Compound	Symmetry	Theory	Result	measured
Sc3LaO6	R3	RPBE	stiffness matrix element C33 186.2 GPa; stiffness matrix element C44 61.70 GPa; Poisson's ratio (Hill) 0.292; aggregate compressional wave velocity V_P 6.967 km/s; aggregate shear-wave velocity V_S 3.778 km/s; θ_D from the mean sound velocity 529.8 K	-
In2GaSb3	P3m1	DFT (r2SCAN)	stiffness matrix element C33 91.68 GPa; stiffness matrix element C44 22.36 GPa; Poisson's ratio (Hill) 0.269; empirically estimated Vickers hardness 3.782 GPa; aggregate compressional wave velocity V_P 3.779 km/s; aggregate shear-wave velocity V_S 2.124 km/s	-
CsKMgS2	P-4m2	DFT (PBEsol)	stiffness matrix element C33 52.43 GPa; stiffness matrix element C44 9.01 GPa; Poisson's ratio (Hill) 0.369	-
AlInN2	R-3m	DFT (PBE)	stiffness matrix element C33 444.0 GPa; stiffness matrix element C44 111.0 GPa; Poisson's ratio (Hill) 0.243; aggregate compressional wave velocity V_P 7.421 km/s; aggregate shear-wave velocity V_S 4.321 km/s; θ_D from the mean sound velocity 647.3 K	-
CsBa2PCl2	P-6m2	DFT (LDA)	stiffness matrix element C33 51.07 GPa; stiffness matrix element C44 15.09 GPa; Poisson's ratio (Hill) 0.304; aggregate compressional wave velocity V_P 3.395 km/s; aggregate shear-wave velocity V_S 1.802 km/s; θ_D from the mean sound velocity 184.8 K	-
Na2TaNbO6	P4/mmm	DFT (PBEsol)	stiffness matrix element C33 454.9 GPa; stiffness matrix element C44 77.76 GPa; Poisson's ratio (Hill) 0.264; aggregate compressional wave velocity V_P 7.901 km/s; aggregate shear-wave velocity V_S 4.474 km/s; θ_D from the mean sound velocity 642.0 K	-
calcite-type ScBO3	-	DFT (PBE)	stiffness matrix element C33 196.1 GPa; stiffness matrix element C44 72.95 GPa; Poisson's ratio (Hill) 0.288; aggregate compressional wave velocity V_P 8.870 km/s; aggregate shear-wave velocity V_S 4.837 km/s; θ_D from the mean sound velocity 739.2 K	-
wurtzite CdSe	P6_3mc	DFT (PBE)	stiffness matrix element C33 73.30 GPa; stiffness matrix element C44 12.67 GPa; Poisson's ratio (Hill) 0.354; aggregate compressional wave velocity V_P 3.480 km/s; aggregate shear-wave velocity V_S 1.655 km/s; θ_D from the mean sound velocity 178.7 K	C33 = 83.6 GPa (hexagonal, single crystal, constant electric field), C44 = 13.4 GPa (hexagonal, single crystal, 298 K), Poisson's ratio = 0.37, longitudinal speed of sound = 3.86 km/s (single crystal, 300 K, piezoelectrically active mode), transverse speed of sound = 1.54 km/s (300 K), Debye temperature = 180 K
w-BN	P6_3mc	revPBE+D3(BJ)	stiffness matrix element C33 1072 GPa; stiffness matrix element C44 346.9 GPa; Poisson's ratio (Hill) 0.111; empirically estimated Vickers hardness 61.06 GPa; aggregate compressional wave velocity V_P 16.16 km/s; aggregate shear-wave velocity V_S 10.68 km/s	Knoop hardness = 3400 kgf/mm² (wurtzite), longitudinal speed of sound = 16000 m/s, or 16 km/s (wurtzite, orientational average, inelastic X-ray scattering), transverse speed of sound = 11450 m/s (wurtzite, orientational average, inelastic X-ray scattering); BN (cubic, F-43m): Poisson's ratio = 0.15
SnSeTe	P3m1	DFT (LDA)	stiffness matrix element C33 75.29 GPa; stiffness matrix element C44 12.37 GPa	-
NaCuF2	P4/mmm	DFT (LDA)	stiffness matrix element C33 153.0 GPa; stiffness matrix element C44 22.39 GPa	-
Zn3SSeTe	P3m1	DFT (r2SCAN)	stiffness matrix element C33 120.5 GPa; stiffness matrix element C44 24.61 GPa; Poisson's ratio (Hill) 0.296; aggregate compressional wave velocity V_P 4.430 km/s; aggregate shear-wave velocity V_S 2.386 km/s; θ_D from the mean sound velocity 276.8 K	-